Computed values

Within PET-OMat-S (machine-learned potential), the (001) surface of HfVN2 (Pmmn) (5.1 Å film) is found to have a surface energy of 1.67 J/m2. the Mo(001) surface (6.3 Å thick film) was studied in DFT-PBE, where its surface energy equals 3.19 J/m2. Experiment gives Mo (Im-3m) a mean surface energy of 1.96 J/m² (solid-vapor, at the melting point).